Ga2CO (P3m1), (11-20)-oriented surface, d_slab = 10.0 Å by PBE -> average nearest-neighbor distance ⟨d_NN⟩ 1.946 Å, distance between the top and bottom atomic planes of the slab 8.711 Å, min. internuclear distance 1.905 Å
Sn3SiS8, neutral Si-on-Sn antisite (Si_Sn) (site 1 of 2) in a sheet, supercell size: 24 atoms by HSE06@PBE -> VBM depth below vacuum 7.2 eV
RuNiAl2 (P4/mmm), (110)-oriented surface, d_slab = 8.4 Å by PBE -> average DOS within approximately ±0.2 eV of the Fermi level 0.544 states/eV per atom
TaTiNb2O8 (Pmmm) by optB86b-vdW (remark: doubtful: it includes the strain energy of another functional's geometry) -> enthalpy of formation -2.8 eV per atom
Pb2TiSnO6 (Fm-3m) by LDA (remark: doubtful) -> hole effective mass (harmonic mean over directions) 1.498 m_0
CuAuSn (I4/mmm), neutral vacancy on the Au sublattice (V_Au), supercell size: 30 atoms by PBEsol -> average DOS within approximately ±0.4 eV of the Fermi level 0.320 states/eV per atom
W3MoSe8 (Pmm2), Se-site S (S_Se) (site 3 of 4), 1 of 16 replaced by PBE+D3(BJ) -> ΔE_sub -0.6 eV
NaSc3HgSb2As2 (Cmm2) by vdW-DF-C09 (remark: doubtful: it includes the strain energy of another functional's geometry) -> enthalpy of formation -0.4 eV per atom